Calculated properties

* Cu2 Hg1 S1 Si1 Te3 in Cm: r²SCAN+rVV10 and r²SCAN (remark: signs depend on the cell's orientation) piezoelectric matrix element e11 (stress-charge form) 0.41 C/m2, piezoelectric matrix element e12 (stress-charge form) 0.19 C/m2, piezoelectric matrix element e13 (stress-charge form) 0.17 C/m2, piezoelectric matrix element e15 (stress-charge form) -0.38 C/m2, piezoelectric matrix element e24 (stress-charge form) 0.19 C/m2, piezoelectric matrix element e26 (stress-charge form) 0.03 C/m2
* Ga2SiS in I-42d: r²SCAN (remark: signs depend on the cell's orientation) piezoelectric matrix element e14 (stress-charge form) 0.42 C/m2, piezoelectric matrix element e36 (stress-charge form) 0.36 C/m2
* Cu2ZnSiS4 in Pmn21: r²SCAN (remark: signs depend on the cell's orientation) piezoelectric matrix element e15 (stress-charge form) -0.05 C/m2, piezoelectric matrix element e24 (stress-charge form) -0.06 C/m2, piezoelectric matrix element e31 (stress-charge form) -0.10 C/m2, piezoelectric matrix element e32 (stress-charge form) -0.13 C/m2, piezoelectric matrix element e33 (stress-charge form) 0.21 C/m2
* Ti2Ni2InBi in I-42d: r²SCAN (remark: signs depend on the cell's orientation) piezoelectric matrix element e14 (stress-charge form) 0.88 C/m2, piezoelectric matrix element e36 (stress-charge form) 0.88 C/m2
* Ca5 N5 Nb1 in Cm: r²SCAN (remark: signs depend on the cell's orientation) piezoelectric matrix element e11 (stress-charge form) 0.54 C/m2, piezoelectric matrix element e12 (stress-charge form) -0.34 C/m2, piezoelectric matrix element e13 (stress-charge form) 0.04 C/m2, piezoelectric matrix element e15 (stress-charge form) -0.10 C/m2, piezoelectric matrix element e24 (stress-charge form) 0.13 C/m2, piezoelectric matrix element e26 (stress-charge form) -0.39 C/m2
* Mg1 O16 W4 Zn3 in P2: r²SCAN (remark: signs depend on the cell's orientation) piezoelectric matrix element e14 (stress-charge form) -0.07 C/m2, piezoelectric matrix element e16 (stress-charge form) 0.13 C/m2, piezoelectric matrix element e21 (stress-charge form) 0.02 C/m2, piezoelectric matrix element e22 (stress-charge form) -0.17 C/m2, piezoelectric matrix element e23 (stress-charge form) -0.15 C/m2, piezoelectric matrix element e25 (stress-charge form) -0.05 C/m2
* As1 S3 Tl3 in R3m: r²SCAN+rVV10 and r²SCAN (remark: signs depend on the cell's orientation) piezoelectric matrix element e15 (stress-charge form) 0.30 C/m2, piezoelectric matrix element e22 (stress-charge form) -0.12 C/m2, piezoelectric matrix element e31 (stress-charge form) 0.19 C/m2, piezoelectric matrix element e33 (stress-charge form) 0.69 C/m2
* As1 Ca4 O1 P1 in I4mm: r²SCAN (remark: signs depend on the cell's orientation) piezoelectric matrix element e15 (stress-charge form) 0.00 C/m2, piezoelectric matrix element e31 (stress-charge form) -0.05 C/m2, piezoelectric matrix element e33 (stress-charge form) 0.98 C/m2
* Mn1 Te3 Zn2 in Cc: r²SCAN+rVV10 and PBEsol+U (remark: signs depend on the cell's orientation) piezoelectric matrix element e11 (stress-charge form) 0.03 C/m2, piezoelectric matrix element e12 (stress-charge form) -0.02 C/m2, piezoelectric matrix element e13 (stress-charge form) 0.00 C/m2, piezoelectric matrix element e15 (stress-charge form) 0.02 C/m2, piezoelectric matrix element e24 (stress-charge form) 0.03 C/m2, piezoelectric matrix element e26 (stress-charge form) -0.03 C/m2
* In2 Se1 Te3 Zn1 in P1: r²SCAN+rVV10 and r²SCAN (remark: signs depend on the cell's orientation) piezoelectric matrix element e21 (stress-charge form) 0.00 C/m2, piezoelectric matrix element e22 (stress-charge form) -0.03 C/m2, piezoelectric matrix element e23 (stress-charge form) 0.00 C/m2, piezoelectric matrix element e24 (stress-charge form) 0.08 C/m2, piezoelectric matrix element e25 (stress-charge form) -0.14 C/m2, piezoelectric matrix element e26 (stress-charge form) 0.00 C/m2
* GeMoO4 in I41md: r²SCAN+U and HSE06 (remark: signs depend on the cell's orientation) piezoelectric matrix element e15 (stress-charge form) 0.24 C/m2, piezoelectric matrix element e31 (stress-charge form) 0.06 C/m2, piezoelectric matrix element e33 (stress-charge form) -0.23 C/m2
* BeGeN2 in Pna21: r²SCAN (remark: signs depend on the cell's orientation) piezoelectric matrix element e15 (stress-charge form) -0.08 C/m2, piezoelectric matrix element e24 (stress-charge form) -0.05 C/m2, piezoelectric matrix element e31 (stress-charge form) -0.12 C/m2, piezoelectric matrix element e32 (stress-charge form) -0.20 C/m2, piezoelectric matrix element e33 (stress-charge form) 0.28 C/m2
* C₃H₅N₅O₃Zn in Cc: r²SCAN+rVV10 and r²SCAN (remark: signs depend on the cell's orientation) piezoelectric matrix element e31 (stress-charge form) 0.23 C/m2, piezoelectric matrix element e32 (stress-charge form) -0.06 C/m2, piezoelectric matrix element e33 (stress-charge form) -0.13 C/m2, piezoelectric matrix element e35 (stress-charge form) 0.24 C/m2
* B1 F5 Sn1 in Cc: r²SCAN+rVV10 and r²SCAN (remark: signs depend on the cell's orientation) piezoelectric matrix element e11 (stress-charge form) 0.64 C/m2, piezoelectric matrix element e12 (stress-charge form) 0.06 C/m2, piezoelectric matrix element e13 (stress-charge form) -0.02 C/m2, piezoelectric matrix element e15 (stress-charge form) 0.07 C/m2, piezoelectric matrix element e24 (stress-charge form) 0.12 C/m2, piezoelectric matrix element e26 (stress-charge form) -0.14 C/m2
* As1 P1 Sr2 Zn1 in Cmc2₁: r²SCAN+rVV10 and r²SCAN (remark: signs depend on the cell's orientation) piezoelectric matrix element e15 (stress-charge form) -0.06 C/m2, piezoelectric matrix element e24 (stress-charge form) -0.55 C/m2, piezoelectric matrix element e31 (stress-charge form) 0.04 C/m2, piezoelectric matrix element e32 (stress-charge form) -0.87 C/m2, piezoelectric matrix element e33 (stress-charge form) 0.85 C/m2
* ordered SnSe₀.₅S₁.₅ in Cm: r²SCAN+rVV10 and r²SCAN (remark: signs depend on the cell's orientation) piezoelectric matrix element e11 (stress-charge form) -0.03 C/m2, piezoelectric matrix element e12 (stress-charge form) -0.03 C/m2, piezoelectric matrix element e13 (stress-charge form) 0.03 C/m2, piezoelectric matrix element e15 (stress-charge form) -0.02 C/m2, piezoelectric matrix element e24 (stress-charge form) 0.04 C/m2, piezoelectric matrix element e26 (stress-charge form) -0.06 C/m2